Calculated properties

K4Nb2O7 [C2/m] was studied in r²SCAN, where its magnetic moment equals 0.00 μB per atom.
Within r²SCAN, the (202̄1) HfZr₂ surface [P6/mmm, no. 191] is found to have a surface energy of 1.95 J/m².
Within r²SCAN, the (010) Hg₆Si₂O₇ surface [C2/m, no. 12] is found to have an ionization energy of 5.86 eV.
Within PBEsol, TlCu₄Se₃ [P4/mmm, no. 123] is found to have a formation energy of -0.16 eV per atom.
Within r2SCAN+rVV10, Ta₃Nb₂Re [Cmmm, no. 65] is found to have a magnetic moment of 0.00 μB per atom.
K2AgNbS4 [Fddd] was studied in an optimally tuned hybrid (PBE-based, with a spin-orbit correction), where its calculated excess of the least direct gap over the band gap, by the optimally tuned hybrid equals 0.00 eV.
The (001) surface of YPd5Sn [P4/mmm] (slab: large) was studied in learned potential, on a structure that it relaxed and DFT didn't, where its adsorption energy of O by a learned potential, on a structure that it relaxed and DFT didn't equals 1.46 eV, its adsorption energy of OH by a learned potential, on a structure that it relaxed and DFT didn't equals 0.09 eV and its adsorption energy of O less that of OH by a learned potential, on a structure that it relaxed and DFT didn't equals 1.37 eV.
AgTh₄Se₃ [I4/mmm, no. 139] was studied in r2SCAN+rVV10, where its magnetic moment equals 0.00 μB per atom.